rutile molybdenum dioxide, neutral point defect V_O, O-rich / r²SCAN+U / ΔE_f without atomic relaxation: 5.11 eV / variation of the total magnetic moment: 2 μB